{"formula": "reduced-density amorphous InGaZnO4 (ρ = 5.24 g cm⁻³)", "case": "Zn atom (neighbours O at 1.84, 1.90 and 1.96 Å; nearest metal In at 2.83 Å; 2.94 Å from the defect) at an O vacancy (charge +2; the missing O was bonded to 1 In, 1 Ga and 1 Zn; nearest metals In at 2.6 Å, Zn at 2.9 Å and Zn at 3.4 Å)", "xc": "HSE06 ΔSCF on r2SCAN geometries", "remark": "not checked against measurements; a learned potential made the glass; includes a lasting rearrangement of the glass; without the cell's charged background, about 0.2 eV higher per unit of positive charge", "ΔE_B(Zn 2p) with respect to the pristine-film Zn average [eV]": 0.87}